{"formula": "2H-SiGe", "case": "neutral Ge-site vacancy, 48-atom cell", "xc": "DFT-PBE", "average outward displacement of the defect's nearest neighbors [Å]": -0.411, "largest displacement of a host atom [Å]": 0.432}
{"formula": "Ga4As3P", "sg": "P-43m", "case": "neutral As-site vacancy, 32-atom cell", "xc": "DFT-PBEsol", "average outward displacement of the defect's nearest neighbors [Å]": -0.272, "largest displacement of a host atom [Å]": 0.289}